Calculated properties

Formula; Space group; System; Functional; Remark; Result
SrCaSSe; R3m; neutral Sr vacancy, 28-atom cell; PBEsol; doubtful: the moment doesn't fit the electron count, so bands are partly filled on this k-mesh; "theoretical largest eigenvalue gap in the neighborhood of the Fermi level 2.187 eV; theoretical HOMO-LUMO gap 0.000 eV"
Ag4Cu; R-3m; (10-11) facet, d_slab = 9.8 Å; PBEsol; -; surface energy σ 1.12 J/m2